Relaxed structures from a DFT study of a free-standing (101) film of 8 cation layers cut from polar orthorhombic (Pca21) Hf0.5Zr0.5O2; polar axis c, Hf and Zr in alternate planes, in-plane lattice relaxed, with areas as cut, bare, faces named by its polarization as cut

They can include metastable forms, forms that only their symmetry keeps from distorting, and reference structures, such as a clean host or a free molecule. Many lattices were held, and may come from another functional. Learned potentials proposed many of the starting structures, and made any amorphous part.

A film (8 Hf, 32 O and 8 Zr atoms), relaxed in r2SCAN+rVV10 with the lattice free:
48
Lattice="5.1214 -0.0135 0 -0.0196 7.2282 0 0 0 27" pbc="T T F"
O 0.1 2.088 6.978
O 2.87 6.374 7.018
O 2.55 1.972 7.16
Zr 1.291 3.689 7.405
Hf 1.364 0.326 7.475
O 0.37 5.582 7.517
O 3.097 4.054 8.332
Zr 3.855 2.114 8.729
Hf 3.809 5.897 8.753
O 0.001 0.427 9.073
O 2.543 0.361 9.186
O 0.548 3.286 9.18
O 3.101 2.678 10.61
O -0.011 5.523 10.556
O 2.545 5.422 10.677
Zr 1.26 0.001 10.878
Hf 1.289 3.782 11.031
O 0.538 1.829 11.45
O 3.14 0.316 11.916
Zr 3.821 5.604 12.386
Hf 3.831 2.123 12.507
O 5.109 3.925 12.699
O 2.547 3.815 12.796
O 0.557 6.669 12.785
O 5.114 1.747 14.197
O 3.072 6.145 14.239
O 2.553 1.643 14.287
Zr 1.257 3.491 14.5
Hf 1.252 7.217 14.63
O 0.512 5.287 15.094
O 3.114 3.776 15.55
Zr 3.836 1.811 15.975
Hf 3.784 5.603 16.133
O 5.097 0.146 16.317
O 2.539 0.055 16.438
O 0.55 2.912 16.412
O 3.011 2.323 17.819
O 5.045 5.197 17.81
O 2.507 5.157 17.921
Zr 1.197 6.935 18.245
Hf 1.232 3.488 18.295
O 0.45 1.541 18.682
O 2.932 0.046 19.512
Hf 3.767 1.935 19.569
Zr 3.85 5.263 19.561
O 5.022 3.597 19.849
O 2.551 3.498 20.022
O 0.313 6.389 19.99
